First-principles data

Calculations on a substitutional Sb impurity at the Cu site in CuBS2 (space group I-42d) (1/8 substitution) with r2SCAN (remark: doubtful: the cells may differ in a second way, such as a distortion that only some of them made, so their differences needn't come from the stated change) yield a mean dopant-site bond length (CN = 4) of 2.561 Å.
With r2SCAN, we obtain for Hf6GaSb2 (space group P-62m) a formation enthalpy of -0.57 eV atom⁻¹.
With HSE06, we obtain for a (1 0 0)-oriented surface of LaPtGa3 intermetallic (space group I4mm) (10.8-Å-thick slab) a theoretical energy gap of 0.00 eV.
Calculations on Mg6BiSbN (space group F-43m) with LAK yield an atomic volume of 20.1 Å³/atom.
With vdW-DF-cx, we obtain for Pt2Pd7 intermetallic (space group P-62m) a theoretical energy gap of 0.00 eV.
With HSE06, we obtain for neutral interstitial N in RhPd4 intermetallic (space group R-3m) (35-atom supercell, Pd-rich conditions) (remark: doubtful: it includes the strain energy of another functional's geometry) a defect formation energy of 1.12 eV.
With PBEsol, we obtain for a neutral Se vacancy (site 3 of 3) in PbCd5S3Se3 (space group Cm) (36-atom cell, from the pure elements) a defect formation energy of 2.27 eV.
With MACE-MPA-0 (machine-learned potential), we obtain for CoPdNi4 intermetallic (space group P4mm) an atomic volume of 11.8 Å³/atom.
Calculations on Cr5Mn intermetallic (space group C2/m) with PBEsol yield an average DOS within approximately ±0.2 eV of the Fermi level of 0.988 states/eV per atom, an arithmetic mean of the Voigt and Reuss shear moduli of 132.6 GPa, a VRH Young's modulus of 344.7 GPa, a VRH Poisson's ratio of 0.300, a longitudinal wave speed c_L in a polycrystal of 7.658 km s⁻¹ and a v_t (polycrystal) of 4.093 km s⁻¹.
With r2SCAN, we obtain for a substitutional P impurity at the Te site (3-fold site) in Sb4Te3 (space group R-3m) (1/12 substitution) a substitution energy E_sub of 0.60 eV.
Calculations on a (1 0 0)-oriented surface of barium silver antimonide (BaAg3Sb2) (space group C2/m) (7.9-Å-thick slab) with SCAN+rVV10 yield an average DOS within approximately ±0.2 eV of the Fermi level of 0.207 states/eV per atom.
Calculations on neutral Ca on the Pt site (4-fold site) in calcium rhodium platinum silicide (Ca2RhPt3Si4) (space group P-4m2) (40-atom supercell, elemental reference states) with PET-MAD-S 1.6 (machine-learned potential) yield a defect formation energy of 3.49 eV.
With r2SCAN, we obtain for zirconium gold germanide (Zr2AuGe2) (space group P4/mbm) an atomic volume of 18.4 Å³/atom.
With r2SCAN, we obtain for the (101) surface of RhNi4 (space group I4/m) (9.0 Å film) an average DOS within approximately ±0.2 eV of the Fermi level of 1.095 states/eV per atom, a degree of spin polarisation around E_F of -74.26 % and a maximum spin magnetic moment on a single atom of 1.008 μB.
Calculations on a (1 0 0)-oriented surface of calcium hafnium oxide (Ca2HfO4) (space group Pbam) (14.2-Å-thick slab) with LDA (remark: doubtful: it includes the strain energy of another functional's geometry) yield a surface energy σ of 1.58 J/m².
Calculations on Ba2AuO2Br (space group R-3m) with PBEsol yield a lowest optical phonon frequency at Γ (imaginary shown as negative) of 42.19 1/cm.